DFT results

According to r2SCAN+D3(BJ), C6Br6 (space group P2_1/c) (-1.5% biaxial strain in the (100) plane) has an average volume per atom of 20.6 Å^3/atom. According to vdW-DF-C09, cubic potassium niobium oxide (+2% uniaxial strain along [001]) has a calculated band gap of 1.35 eV.